According to r2SCAN with semicore states, an O atom (bonded to 2 Ga and 1 Zn at 1.84 to 1.93 Å) in amorphous In-Ga-Zn oxide (In:Ga:Zn = 2:1:3) (defect-free, quenched sample 3) (remark: such values missed their lab check; a learned potential made the glass) has a C_Q(¹⁷O) of 5.83 MHz.

According to LAK on r2SCAN geometries, an O atom (bonded to 4 In; 3.24 Å from the defect) at an O vacancy holding one H (charge -1; as H on metal; the missing O was bonded to 4 In; nearest metals In at 1.9 Å, In at 2.2 Å, In at 2.4 Å, In at 2.4 Å and In at 3.4 Å) in am-In2O3 (remark: such values missed their lab check; a learned potential made the glass; it may ionize in a larger cell; metals trap two of the electrons, and in HSE06 such forms are almost never as stable as charge +1; includes a lasting rearrangement of the glass) has a C_Q(¹⁷O) of 1.69 MHz.

At the LAK on r2SCAN geometries level, an O atom (bonded to 3 Ga at 1.88 to 1.92 Å) in amorphous In-Ga oxide (In:Ga = 1:5) (defect-free, quenched sample 6) (remark: such values missed their lab check; a learned potential made the glass) shows a C_Q(¹⁷O) of 6.13 MHz.

At the LAK on r2SCAN geometries level, an O atom (bonded to 2 In and 1 Ga; 2.71 Å from the defect) at an O vacancy (charge +2; the missing O was bonded to 4 In; nearest metals In at 2.4 Å, In at 2.4 Å, In at 2.6 Å, In at 2.7 Å and Ga at 3.3 Å) in In-Ga-Zn oxide (amorphous, 3:2:1 metal atomic ratio) (remark: such values missed their lab check; a learned potential made the glass; includes a lasting rearrangement of the glass) shows a C_Q(¹⁷O) of 5.25 MHz.

At the r2SCAN with semicore states level, an O atom (bonded to 1 In and 2 Ga at 1.81 to 2.30 Å) in In-Ga-Zn oxide (amorphous, 1:2:1 metal atomic ratio) (sample 6, generated by quenching, no defect introduced) (remark: such values missed their lab check; a learned potential made the glass) shows a C_Q(¹⁷O) of 5.20 MHz.

At the r²SCAN level, an O atom (bonded to 1 Ga and 2 Zn; 2.39 Å from the defect) at interstitial H (charge -1; as a hydroxyl; nearest metals Ga at 2.5 Å, Zn at 2.6 Å, Ga at 2.7 Å, Zn at 2.7 Å and Zn at 2.7 Å) in a-GaZnO (Ga:Zn = 1:2) (remark: such values missed their lab check; a learned potential made the glass; metals trap two of the electrons, and in HSE06 such forms are almost never as stable as charge +1) shows a C_Q(¹⁷O) of 4.35 MHz and a quadrupolar asymmetry parameter ηQ of 0.70.

According to r²SCAN, an O atom (bonded to 3 In; 3.75 Å from the defect) at interstitial H (charge -1; as a hydroxyl; nearest metals Zn at 2.2 Å, In at 2.4 Å, In at 2.5 Å, In at 2.7 Å and In at 3.1 Å) in a-InZnO (In:Zn = 5:1) (remark: such values missed their lab check; a learned potential made the glass; the structure isn't a minimum in HSE06; it may ionize in a larger cell; metals trap two of the electrons, and in HSE06 such forms are almost never as stable as charge +1; includes a lasting rearrangement of the glass) has a C_Q(¹⁷O) of 5.70 MHz and a quadrupolar asymmetry parameter ηQ of 0.18.

According to r²SCAN, an O atom (bonded to 3 Ga; 2.84 Å from the defect) at an O vacancy holding one H (charge +1; as H on metal; the missing O was bonded to 3 Ga; nearest metals Ga at 1.9 Å, Ga at 2.1 Å, Ga at 2.1 Å, Ga at 3.0 Å and Ga at 3.2 Å) in am-Ga2O3 (remark: such values missed their lab check; a learned potential made the glass) has a C_Q(¹⁷O) of 5.55 MHz and a quadrupolar asymmetry parameter ηQ of 0.24.

At the LAK on r2SCAN geometries level, an O atom (bonded to 3 Ga at 1.80 to 1.98 Å) in a-InGaO (In:Ga = 1:2) (sample 4, generated by quenching, no defect introduced) (remark: such values missed their lab check; a learned potential made the glass) shows a C_Q(¹⁷O) of 4.30 MHz.

According to LAK on r2SCAN geometries, an O atom (bonded to 3 In and 1 Ga; 3.33 Å from the defect) at an O vacancy holding two H (charge 0; as two H on metals; the missing O was bonded to 1 In and 2 Ga; nearest metals Ga at 2.0 Å, Ga at 2.1 Å, In at 2.4 Å, In at 2.9 Å and Ga at 3.6 Å) in amorphous In-Ga oxide (In:Ga = 2:1) (remark: such values missed their lab check; a learned potential made the glass; the sign means little, as η is near 1) has a C_Q(¹⁷O) of -2.72 MHz.

According to r²SCAN, an O atom (bonded to 3 In and 1 Zn; 2.91 Å from the defect) at an O vacancy with one H 3.3 Å away (charge -1; as H on metal; the missing O was bonded to 2 In and 2 Zn; the metals nearest to the vacant site are In at 1.6 Å, Zn at 1.8 Å, Zn at 2.0 Å, Zn at 2.3 Å and Zn at 3.6 Å) in amorphous In-Ga-Zn oxide (In:Ga:Zn = 5:1:6) (remark: such values missed their lab check; a learned potential made the glass; it may ionize in a larger cell; metals trap two of the electrons, and in HSE06 such forms are almost never as stable as charge +1) has a C_Q(¹⁷O) of -1.33 MHz and a quadrupolar asymmetry parameter ηQ of 0.58.

At the r2SCAN with semicore states level, an O atom (bonded to 2 In and 2 Zn at 1.97 to 2.41 Å) in amorphous In-Zn oxide (In:Zn = 2:1) (defect-free, quenched sample 5) (remark: such values missed their lab check; a learned potential made the glass) shows a C_Q(¹⁷O) of -2.45 MHz.

At the LAK on r2SCAN geometries level, an O atom (bonded to 2 In and 2 Zn; 3.58 Å from the defect) at an O vacancy (charge +2; the missing O was bonded to 1 In and 3 Zn; nearest metals Zn at 1.8 Å, In at 2.5 Å, Zn at 2.5 Å, Zn at 2.6 Å and In at 3.3 Å) in a-InZnO (In:Zn = 1:2) (remark: such values missed their lab check; a learned potential made the glass; includes a lasting rearrangement of the glass) shows a C_Q(¹⁷O) of 2.80 MHz.

According to r²SCAN, an O atom (neighbours Ga at 1.85 Å (which has 3 O), Zn at 1.87 Å (4 O), In at 2.05 Å (5 O); 3.52 Å from the defect) at an O vacancy holding one H (charge -1; as H on metal; the missing O was bonded to 1 In, 2 Ga and 1 Zn; nearest metals Zn at 1.9 Å, Ga at 1.9 Å, In at 2.5 Å, Ga at 2.9 Å and Ga at 3.1 Å) in am-InGaZnO4 (remark: such values missed their lab check; a learned potential made the glass; it may ionize in a larger cell; metals trap two of the electrons, and in HSE06 such forms are almost never as stable as charge +1; includes a lasting rearrangement of the glass; the sign means little, as η is near 1) has a C_Q(¹⁷O) of 4.54 MHz and a quadrupolar asymmetry parameter ηQ of 0.89.

At the LAK on r2SCAN geometries level, an O atom (bonded to 3 Ga at 1.87 to 1.94 Å) in a-GaZnO (Ga:Zn = 5:1) (sample 4, generated by quenching, no defect introduced) (remark: such values missed their lab check; a learned potential made the glass) shows a C_Q(¹⁷O) of 4.94 MHz.

According to LAK on r2SCAN geometries, an O atom (bonded to 2 In and 2 Zn; 2.88 Å from the defect) at an O vacancy holding one H (charge +1; as H on metal; the missing O was bonded to 2 In and 2 Zn; nearest metals In at 1.9 Å, Zn at 2.0 Å, Zn at 2.2 Å, In at 3.0 Å and Ga at 3.0 Å) in In-Ga-Zn oxide (amorphous, 1:1:4 metal atomic ratio) (remark: such values missed their lab check; a learned potential made the glass) has a C_Q(¹⁷O) of 1.97 MHz.

At the r²SCAN level, an O atom (bonded to 2 Ga and 1 Zn; 3.57 Å from the defect) at an O vacancy (charge +2; the missing O was bonded to 3 Ga; nearest metals Ga at 1.9 Å, Ga at 1.9 Å, Ga at 2.1 Å, Ga at 3.2 Å and Zn at 3.5 Å) in a-GaZnO (Ga:Zn = 2:1) (remark: such values missed their lab check; a learned potential made the glass; includes a lasting rearrangement of the glass) shows a C_Q(¹⁷O) of 5.07 MHz and a quadrupolar asymmetry parameter ηQ of 0.31.

According to r²SCAN, an O atom (bonded to 2 In and 1 Ga; 3.41 Å from the defect) at interstitial H (charge -1; as a hydroxyl; nearest metals Ga at 2.3 Å, Ga at 2.6 Å, In at 2.6 Å, Ga at 2.7 Å and In at 2.7 Å) in a-InGaO (In:Ga = 1:1) (remark: such values missed their lab check; a learned potential made the glass; metals trap two of the electrons, and in HSE06 such forms are almost never as stable as charge +1; includes a lasting rearrangement of the glass) has a C_Q(¹⁷O) of 3.05 MHz and a quadrupolar asymmetry parameter ηQ of 0.64.

At the HSE06 on r2SCAN geometries level, an O atom (bonded to 3 Ga; 2.74 Å from the defect) at an O vacancy (charge 0; the missing O was bonded to 2 Ga and 1 Zn; nearest metals Zn at 1.3 Å, Ga at 1.5 Å, Ga at 2.9 Å, Ga at 3.2 Å and Ga at 3.3 Å) in In-Ga-Zn oxide (amorphous, 1:4:1 metal atomic ratio) (remark: such values missed their lab check; a learned potential made the glass) shows a C_Q(¹⁷O) of 5.23 MHz.

At the LAK on r2SCAN geometries level, an O atom (bonded to 2 Ga and 1 Zn; 2.20 Å from the defect) at an O vacancy holding one H (charge -1; as H on metal; the missing O was bonded to 2 Ga and 2 Zn; nearest metals Ga at 1.1 Å, Ga at 1.7 Å, Zn at 2.3 Å, Zn at 2.4 Å and Zn at 3.5 Å) in a-GaZnO (Ga:Zn = 1:1) (remark: such values missed their lab check; a learned potential made the glass; metals trap two of the electrons) shows a C_Q(¹⁷O) of 5.32 MHz.

At the LAK on r2SCAN geometries level, an O atom (bonded to 3 In and 1 Ga at 1.92 to 2.63 Å) in In-Ga-Zn oxide (amorphous, 2:3:1 metal atomic ratio) (sample 4, generated by quenching, no defect introduced) (remark: such values missed their lab check; a learned potential made the glass) shows a C_Q(¹⁷O) of 2.34 MHz.

At the r²SCAN level, an O atom (bonded to 4 Zn; 2.93 Å from the defect) at an O vacancy with one H 2.8 Å away (charge -1; as H on metal; the missing O was bonded to 1 Ga and 2 Zn; the metals nearest to the vacant site are Zn at 1.5 Å, Ga at 1.6 Å, Zn at 1.9 Å, Zn at 3.2 Å and Zn at 3.5 Å) in amorphous Ga-Zn oxide (Ga:Zn = 1:5) (remark: such values missed their lab check; a learned potential made the glass; metals trap two of the electrons, and in HSE06 such forms are almost never as stable as charge +1) shows a C_Q(¹⁷O) of -0.91 MHz and a quadrupolar asymmetry parameter ηQ of 0.53.

At the HSE06 on r2SCAN geometries level, an O atom (bonded to 4 In; 2.94 Å from the defect) at an O vacancy (charge 0; the missing O was bonded to 4 In; nearest metals In at 1.7 Å, In at 2.0 Å, In at 2.5 Å, In at 2.9 Å and Zn at 3.7 Å) in In-Ga-Zn oxide (amorphous, 10:1:1 metal atomic ratio) (remark: such values missed their lab check; a learned potential made the glass) shows a C_Q(¹⁷O) of -2.24 MHz.

At the r²SCAN level, an O atom (bonded to 2 In and 2 Zn; to 3 In and 1 Zn without the defect; 3.40 Å from the defect) at an O vacancy (charge +2; the missing O was bonded to 2 In and 2 Zn; nearest metals Zn at 2.1 Å, Zn at 2.5 Å, In at 2.5 Å, Zn at 2.9 Å and In at 2.9 Å) in amorphous In-Zn oxide (In:Zn = 1:3) (remark: such values missed their lab check; a learned potential made the glass; includes a lasting rearrangement of the glass) shows a C_Q(¹⁷O) of 2.66 MHz and a quadrupolar asymmetry parameter ηQ of 0.78.

According to LAK on r2SCAN geometries, an O atom (bonded to 3 Ga at 1.84 to 1.93 Å) in In-Ga-Zn oxide (amorphous, 1:3:6 metal atomic ratio) (sample 6, generated by quenching, no defect introduced) (remark: such values missed their lab check; a learned potential made the glass) has a C_Q(¹⁷O) of 4.66 MHz.

At the HSE06 on r2SCAN geometries level, an O atom (bonded to 2 In and 1 Ga; 3.29 Å from the defect) at interstitial H (charge -1; as a hydroxyl; nearest metals In at 2.6 Å, Zn at 2.8 Å, In at 2.8 Å, In at 2.9 Å and In at 3.0 Å) in In-Ga-Zn oxide (amorphous, 3:1:1 metal atomic ratio) (remark: such values missed their lab check; a learned potential made the glass; it may ionize in a larger cell; metals trap two of the electrons, and in HSE06 such forms are almost never as stable as charge +1; includes a lasting rearrangement of the glass) shows a C_Q(¹⁷O) of 5.57 MHz.

According to LAK on r2SCAN geometries, an O atom (bonded to 3 In; to 4 In without the defect; 3.35 Å from the defect) at interstitial H (charge -1; as a hydroxyl; nearest metals In at 2.6 Å, In at 2.6 Å, In at 3.0 Å, In at 3.0 Å and Ga at 3.2 Å) in a-InGaO (In:Ga = 3:1) (remark: such values missed their lab check; a learned potential made the glass; it may ionize in a larger cell; metals trap two of the electrons, and in HSE06 such forms are almost never as stable as charge +1; includes a lasting rearrangement of the glass) has a C_Q(¹⁷O) of 4.80 MHz.

According to LAK on r2SCAN geometries, an O atom (bonded to 1 Ga and 3 Zn; 2.71 Å from the defect) at an O vacancy holding one H (charge -1; as H on metal; the missing O was bonded to 2 In and 2 Zn; nearest metals In at 1.7 Å, In at 2.1 Å, Zn at 2.3 Å, Zn at 2.3 Å and In at 3.2 Å) in In-Ga-Zn oxide (amorphous, 4:2:3 metal atomic ratio) (remark: such values missed their lab check; a learned potential made the glass; metals trap two of the electrons, and in HSE06 such forms are almost never as stable as charge +1) has a C_Q(¹⁷O) of -1.56 MHz.

According to r²SCAN, an O atom (bonded to 1 In, 1 Ga and 2 Zn; 3.89 Å from the defect) at interstitial H (charge +1; as a hydroxyl; nearest metals Zn at 2.5 Å, Zn at 2.5 Å, In at 2.6 Å, In at 2.7 Å and In at 2.8 Å) in In-Ga-Zn oxide (amorphous, 1:3:2 metal atomic ratio) (remark: such values missed their lab check; a learned potential made the glass) has a C_Q(¹⁷O) of 4.25 MHz and a quadrupolar asymmetry parameter ηQ of 0.59.

At the LAK on r2SCAN geometries level, an O atom (bonded to 4 In at 2.12 to 2.26 Å) in In-Ga-Zn oxide (amorphous, 4:1:1 metal atomic ratio) (sample 5, generated by quenching, no defect introduced) (remark: such values missed their lab check; a learned potential made the glass) shows a C_Q(¹⁷O) of 2.23 MHz.

At the HSE06 on r2SCAN geometries level, an O atom (bonded to 1 In and 3 Zn; 3.30 Å from the defect) at an O vacancy with one H 4.4 Å away (charge -1; as H on metal; the missing O was bonded to 3 In; the metals nearest to the vacant site are In at 1.5 Å, In at 2.2 Å, Ga at 2.5 Å, In at 2.7 Å and In at 3.5 Å) in In-Ga-Zn oxide (amorphous, 3:1:2 metal atomic ratio) (remark: such values missed their lab check; a learned potential made the glass; it may ionize in a larger cell; metals trap two of the electrons, and in HSE06 such forms are almost never as stable as charge +1; includes a lasting rearrangement of the glass) shows a C_Q(¹⁷O) of 2.27 MHz.